DFT results

crystal	theory	result
PtS<sub>2</sub>/PtSe<sub>2</sub> vdW heterojunction	HSE06 with r²SCAN's spin-orbit shift	calculated E<sub>g</sub>(PtSe<sub>2</sub>) 1.74 eV; calculated E<sub>g</sub>(PtS<sub>2</sub>) 2.62 eV
MoSSe/ZrSSe vdW heterojunction	HSE06 with r²SCAN's spin-orbit shift	calculated E<sub>g</sub>(ZrSSe) 1.38 eV; calculated E<sub>g</sub>(MoSSe) 1.94 eV
In2Se3-tet/SnS<sub>2</sub> vdW heterojunction	HSE06 with r²SCAN's spin-orbit shift	calculated E<sub>g</sub>(SnS<sub>2</sub>) 2.46 eV; calculated E<sub>g</sub>(In<sub>2</sub>Se<sub>3</sub>-tet) 1.50 eV
Mo<sub>0.25</sub>W<sub>0.75</sub>Te<sub>2</sub>/WSeS vdW heterojunction	HSE06 with r²SCAN's spin-orbit shift	calculated E<sub>g</sub>(WSeS) 1.90 eV; calculated E<sub>g</sub>(Mo<sub>0.25</sub>W<sub>0.75</sub>Te<sub>2</sub>) 1.22 eV
WSSe on MoS2	HSE06 with r²SCAN's spin-orbit shift	calculated E<sub>g</sub>(MoS<sub>2</sub>) 2.07 eV; calculated E<sub>g</sub>(WSSe) 1.90 eV